Calculated properties

La₂InTe in R3̄m | r2SCAN+rVV10 | formation energy: -1.16 eV/atom
Gd2HgS4 in Fd-3m, gap: HSE06, wavelength: 589, thickness: 500 | r2SCAN with independent particles and HSE06's gap, at long wavelengths | long-wave refractive index by independent particles: 2.55 | long-wave birefringence by independent particles: 0.003
MgRuO₄ in P2₁/c | r2SCAN | density: 4.90 g/cm³ | cohesive energy: 4.81 eV/atom | states at Fermi level: 0.121 per eV per atom
(110) HgBeS₂ surface in I4̄2d | the study of adsorption in HSE06+D4 (starting from r2SCAN's structures) | adsorption energy of H by HSE06+D4: 0.97 eV